{"formula": "Pb3Fe2F12", "sg": "P-1", "xc": "HSE06", "maximum absolute local magnetic moment on Fe (atomic-sphere integration) [μB]": 4.10, "maximum absolute local magnetic moment on F (atomic-sphere integration) [μB]": 0.11}